{"formula": "monoclinic AlBeH5", "sg": "P21", "xc": "DFT-r2SCAN", "volume per atom [Å³ per atom]": 8.8}
{"formula": "Ag8HfGe3Se4S8", "sg": "Cm", "xc": "r2SCANh", "volume per atom [Å³ per atom]": 23.9}